First-principles data

formula	system	method	remark	result
dissociation of adsorbed cyclo[C(CCH)CHCHCHCHCH] into cyclo[C(CCH)CCHCHCHCH]* and H* on Mo(110)	-	r²SCAN+rVV10//rev-vdW-DF2	not checked against measurements	reaction energy with each species adsorbed separately 0.15 eV
amorphous HfO2 film surface with an areal OH density of 6.7/nm²	reaction O-[C4H12NSi]* + HfCp(NMe2)3 → O-Hf(C5H5)(NMe2)2* + [C4H12NSi]NMe2 (HfCp(NMe2)3 = (cyclopentadienyl)tris(dimethylamido)hafnium) at a full inhibitor layer of bis(dimethylamino)dimethylsilane (bound by SiMe2(NMe2)2 + H* → SiC4H12N* + C2H7N; 1.7 per nm²), less one molecule per cell,, 1.19 nm² cell	optB88-vdW//r²SCAN+rVV10	not checked against measurements; one patch of a glass that a learned potential made	reaction energy to the adsorbed products, relative to the separated reactants -1.45 eV; reaction energy between isolated reactants and isolated products 0.03 eV
surface reaction CH3NC_ads → CH2NC_ads + H_ads on single-crystal Rh(111)	-	rev-vdW-DF2	not checked against measurements	reaction energy with each species adsorbed separately 0.18 eV
the reaction H2* → 2 H* on Si-terminated TiSi(210) (axes b < c < a)	-	optB88-vdW//rev-vdW-DF2	not checked against measurements	reaction energy with each species adsorbed separately -0.07 eV